DFT results

When an In atom (bonded to 5 O; 3.52 Å from the defect) at an O vacancy holding two H (charge 0; as two H on metals; the missing O was bonded to 1 In, 1 Ga and 2 Zn; nearest metals Ga at 1.8 Å, Zn at 2.0 Å, In at 2.2 Å, Zn at 2.3 Å and In at 3.6 Å) in amorphous InGaZnO4 (cooled at 270 K/ps) is calculated with DFT-r2SCAN (remark: not checked against measurements; a learned potential made the glass; with the core hole its sign may differ), the initial-state In 1s binding-energy shift (relative to its element's mean in the defect-free film) is 0.34 eV and the initial-state In 1s binding-energy shift (relative to the same atom without the defect) is 0.01 eV.